Ga2AsP(001)–PtGe2 interface by r2SCAN with HSE06 band edges (remark: this method failed a lab check: a barrier's change between two contacts on one III–V crystal; this method failed a lab check: a barrier's change between two nitrides or other such compounds on Si or Ge) -> electron barrier 1.26 eV, hole barrier 0.54 eV
ZrRu on Ge(111) by r2SCAN with HSE06 band edges (remark: this method failed its lab check) -> electron barrier 0.45 eV, hole barrier 0.21 eV
P63/mmc C(0001) on R-3m CuGaO2(01-12) by r2SCAN+rVV10 with HSE06 band edges (remark: this method failed a lab check: a barrier's change between two metals on one substrate) -> electron barrier 1.19 eV, hole barrier 1.25 eV
3C-SiC(110)–LaSi2 interface by r2SCAN with HSE06 band edges (remark: this method failed its lab check) -> electron barrier 0.37 eV, hole barrier 1.85 eV
AlN(10-10)–Al interface by r2SCAN with HSE06 band edges (remark: this method failed its lab check) -> electron barrier 2.28 eV, hole barrier 3.33 eV; vs lab value: Al on AlN: Schottky barrier for electrons = 1.76 eV (film)
amorphous Hf0.7Y0.3O1.13N0.48 on monolayer WSe2 by r2SCAN with hybrid band edges (remark: a learned potential made the glass; this method failed its lab check) -> electron barrier 1.476 eV, hole barrier 0.987 eV
6H-SiC(0001)–CuZn interface by r2SCAN with HSE06 band edges (remark: this method failed its lab check) -> electron barrier 1.22 eV, hole barrier 1.69 eV
Ni3Ge(100) (Pm-3m)/GaP(100) (F-43m) interface by r2SCAN+rVV10 with HSE06 band edges (remark: this method failed a lab check: a barrier's change between two metals on one substrate) -> electron barrier 1.64 eV, hole barrier 0.57 eV
MoP(10-10) (P-6m2)/GaN(10-10) (P6_3mc) interface by r2SCAN+rVV10 with HSE06 band edges (remark: this method failed a lab check: a barrier's change between two metals on one substrate) -> electron barrier 0.28 eV, hole barrier 2.92 eV
Pd(111) in contact with polar orthorhombic hafnia-structured HfO2(210) by r2SCAN+rVV10 with HSE06 band edges -> electron barrier 3.39 eV
PdGe on GaAs(110) by r2SCAN with HSE06 band edges (remark: this method failed a lab check: a barrier's change between two contacts on one III–V crystal; this method failed a lab check: a barrier's change between two nitrides or other such compounds on Si or Ge) -> electron barrier 0.71 eV, hole barrier 0.51 eV
c-BN(110)–Mg interface by r2SCAN with HSE06 band edges (remark: this method failed its lab check) -> electron barrier 2.60 eV, hole barrier 3.18 eV